Calculated properties

At the r2SCAN level, AuHf30SnC15TeBr28 (Cm) shows a largest atomic moment of 0.14 μB, a magnetisation of 0.01 T and a size of the spin polarisation at Fermi level of 25 %.

According to r2SCAN, BaZnH₄ (Pnma, no. 62) has a formation energy of -0.5 eV/atom.

At the HSE06 (on a learned potential's structures, which DFT didn't relax again where its forces were small, with any size correction from that potential's own relaxations, and in HSE06's lattice) level, Ni₃(PO₄)₂ (Cmce, no. 64) (ion: Cu, by: interstitial, directions: 1) (remark: here with no correction for the supercell's size) shows a migration barrier for interstitial Cu along the easiest path, by HSE06 of 1.61 eV.

In experiments on In0.5Ga0.5As (alloy), the band gap is 0.8 eV (polycrystal, 100 K, direct, n = 5e16 to 2.5e18 cm-3, photoconductivity). According to HSE06 with spin-orbit coupling, ordered In₀.₅Ga₀.₅As (P-4m2, no. 115) has a theoretical band gap of 0.6 eV.

According to HSE06, cubic Li₂S has a theoretical least direct gap of 5.34 eV.

According to r2SCAN, Ca₂Al₂O₅ (Ima2, no. 46) has a depth of the self-trapped hole's level of 1.57 eV and a hole self-trapping energy of 0.44 eV.

At the r2SCAN level, Ra₂Pa₂O₇ (Cmcm, no. 63) shows a density of 8.16 g/cm³, an energy above competing phases of 35 meV/atom and a cohesive energy of 6.83 eV/atom.

At the r2SCAN level, the (30-31) surface of ordered Ge₀.₁₂₅Si₀.₈₇₅ (P6₃mc, no. 186) (remark: may be polar) shows a surface energy of 1.4 J/m2.

According to r2SCAN, Zr₄VN (C2/c, no. 15) has a density of 6.38 g/cm³, an energy above competing phases of 122 meV/atom, a cohesive energy of 5.93 eV/atom and a states at Fermi level of 0.53 per eV per atom.

At the r2SCAN level, dysprosium aluminum garnet (Dy₃Al₅O₁₂) shows a volume of 11 Å³/atom.

At the G0W0 from r2SCAN level, ZnIr₂S₄ (Fd-3m, no. 227) (start: r²SCAN) shows an excess of the least direct gap over the band gap by G0W0 from r2SCAN of 0.00 eV.

According to r2SCAN, the (011) surface of Ti2GaN (Cmcm) has a work function of 3.8 eV.